Simulation summary

H atom adsorption on the (111) surface of copper (space group Fm3̄m, no. 225) (unreconstructed, with the A step (close-packed, with a square microfacet), on the vicinal (557) surface with terraces 12.4 Å wide, one H per 7.6 Å of step, with H at the step, in an hcp hollow, bonded to 2 Cu of the step's edge and 1 Cu of the terrace) was studied in DFT (PBEsol) (remark: converged only to about 0.04 eV), where its work function change relative to the clean surface equals 0.08 eV.